Calculated properties

RuNi<sub>2</sub>Cu<sub>2</sub>Al<sub>5</sub>, thin film exposing the (110) face, about 8 Å thick (on the ordered crystal's own axes) by HSE12s => calculated band gap 0.00 eV